r²SCAN+rVV10 run on ThSnF6 [P21] finished: volume = 14.0 Å³ per atom
DFT (r2SCAN) run on LuCu2Si2(103) surface [#139] (remark: on (103), nearest to Lu and Si) finished: barrier to splitting gaseous NH3 in r2SCAN = 0.08 eV, barrier to splitting adsorbed NH3 in r2SCAN = 1.20 eV, transition-state energy for splitting NH3 in r2SCAN = 0.08 eV
DFT (r2SCAN) run on ScInS2 [#194] finished: density = 4.13 g/cm³, energy above competing phases = 42 meV/atom, cohesive energy = 4.59 eV/atom
DFT-PBEsol run on CoSi2–Si junction (type B, doping density N = 3 × 10²⁰ cm⁻³) finished: work of separation = 3.16 J/m², Fermi level's depth in the slab's own bands = 0.00 eV
r²SCAN+rVV10 run on GaAlAsI [#63] finished: net moment = 0.00 μB per atom
DFT (r2SCAN) run on NaBa4B3N6 [#229] finished: density = 4.62 g/cm³, energy above competing phases = -39 meV/atom, cohesive energy = 5.22 eV/atom [measured: density 4.61 g/cm³ (cubic, calculated from X-ray cell)]
r²SCAN+rVV10 run on TlCaCl3 [#63] finished: energy of formation = -2.19 eV per atom
DFT-PBEsol run on TiC on nitride planes Al·Al·Al·Al·Al·Al·Al·Al·Al·Al·Al·Al·Al·Al on GaN at +0.5% strain (remark: planes in order from the GaN) finished: sheet density = 22.4 10¹²/cm², mean barrier height = 1.91 eV, least buckling of a nitride plane = 0.56 Å, depth of the electron gas = 11.5 Å, subband splitting = 0.323 eV
DFT (r2SCAN) run on Cs2LiYF6 [#225] finished: energy of formation = -3.59 eV per atom
r²SCAN+rVV10 run on tetragonal GeS2 [I-42d], (101) surface finished: surface energy = 0.69 J/m²
r²SCAN+rVV10 run on Na3ScBr6 [#12] finished: energy of formation = -1.85 eV per atom
VASP (PBEsol) run on GaAs, doped with 10^18.1 cm⁻³ Mg, grown at 1000 °C with anion share 0 and 10^−2 bar of hydrogen, annealed at 500 °C finished: log10 of the holes per cm³ = 18.31, log10 of the compensating charge per cm³ = 14.02, supersaturation = -0.574 eV
r²SCAN+rVV10 run on LiB [#166] finished: exfoliation energy = 32.7 meV/Å², exfoliation energy without the dispersion term = 23.1 meV/Å²
drift-diffusion with capture rates from HSE06-corrected PBE levels and PBE couplings run on Te–Al pair in 2 µm thick Si doped to 1.2 × 10¹⁵ cm⁻³ finished: log10 of the dark current = -21.8 A/cm²
DFT (r2SCAN) run on LaCo3 [#166] finished: density = 7.41 g/cm³, energy above competing phases = 280 meV/atom, cohesive energy = 4.28 eV/atom, states at Fermi level = 0.82 per eV per atom
DFT (r2SCAN) run on ErScOS2 [P4/nmm] (remark: 4f moments left out) finished: net moment = 0.00 μB per atom
r²SCAN+rVV10 run on Na5Pb2Cl13 [#2] finished: energy of formation = -1.49 eV per atom
the study of adsorption in HSE06 (starting from r²SCAN's structures) run on AgCuS(130) surface [#63] finished: adsorption energy of H by HSE06 = 1.13 eV
r²SCAN+rVV10 run on CsCl-type ZrRh(110) surface finished: surface energy = 1.73 J/m²
DFT (r2SCAN) run on Ti4Al2CN [#164] finished: volume = 13.5 Å³ per atom
DFT (r2SCAN) run on MgNi2Ge [Fm-3m] finished: energy of formation = -0.24 eV per atom
DFT (r2SCAN) run on EuPdCd [#62] finished: density = 8.80 g/cm³, energy above competing phases = -28 meV/atom, cohesive energy = 3.10 eV/atom, states at Fermi level = 0.59 per eV per atom
r²SCAN+D4 run on LuTeBr [C2/m], (001) surface finished: surface energy = 0.06 J/m²
DFT (r2SCAN) run on NaCa2Cu2Si2 [#71] finished: net moment = 0.00 μB per atom